Simulation summary

Formula & Symmetry & Theory & Remark & Alloy formation enthalpy from the R$\bar{3}$m parent compounds NaCoO$_{2}$ and NaTiO$_{2}$ [meV atom⁻¹] \\
\hline
Co$_{2}$TiNa$_{3}$O$_{6}$ & #12 & PBEsol & doubtful: the cell and its end members may not have kept one structure & 5.098 \\
CoTi$_{2}$Na$_{3}$O$_{6}$ & #12 & LDA & doubtful: it includes the strain energy of another functional's geometry & -91.14 \\